formula	symmetry	case	theory	result
Al3Ga2PtSc3	P-62m	manganese substituting for scandium, 1/9 substitution	MACE-MPA-0 (machine-learned potential)	energy of substitution 2.1 eV
Ge4SSeTe2	R3m	neutral selenium vacancy, relative to the pure elements, supercell of 32 atoms	r2SCAN	E_f 1.5 eV